Computed values

1. AlN, Zr–Zn complex (Zr(Al)–Zn(Al)), lowest formation energy configuration for each q: hybrid DFT (HSE06) (remark: not checked against measurements) lowest principal value of the elastic dipole (positive if it expands the crystal) (charge -1, Fermi level at the valence band top) 5.0 eV, middle principal value of the elastic dipole (positive if it expands the crystal) (charge -1, Fermi level at the valence band top) 24.2 eV, highest principal value of the elastic dipole (positive if it expands the crystal) (charge -1, Fermi level at the valence band top) 25.9 eV
2. monoclinic HfO2 in P21/c, O–Nb complex (O(i)–Nb(Hf)), lowest formation energy configuration for each q: DFT (r2SCAN) (remark: the supercell may bias an open shell's anisotropy; not checked against measurements) lowest principal value of the elastic dipole (positive if it expands the crystal) (charge -2, Fermi level at the valence band top) -1.6 eV, middle principal value of the elastic dipole (positive if it expands the crystal) (charge -2, Fermi level at the valence band top) 2.0 eV, highest principal value of the elastic dipole (positive if it expands the crystal) (charge -2, Fermi level at the valence band top) 9.2 eV
3. 4H-SiC, O–Ga complex (O(i)–Ga(Si)), lowest formation energy configuration for each q: hybrid DFT (HSE06) (remark: not checked against measurements) lowest principal value of the elastic dipole (positive if it expands the crystal) (charge +1, Fermi level at the valence band top) 14.5 eV, middle principal value of the elastic dipole (positive if it expands the crystal) (charge +1, Fermi level at the valence band top) 16.0 eV, highest principal value of the elastic dipole (positive if it expands the crystal) (charge +1, Fermi level at the valence band top) 30.8 eV
4. Si, Pt–C complex (Pt(Si)–C(Si)), lowest formation energy configuration for each q: DFT (r2SCAN) lowest principal value of the elastic dipole (positive if it expands the crystal) (charge 0) -22.8 eV, middle principal value of the elastic dipole (positive if it expands the crystal) (charge 0) -22.8 eV, highest principal value of the elastic dipole (positive if it expands the crystal) (charge 0) -4.5 eV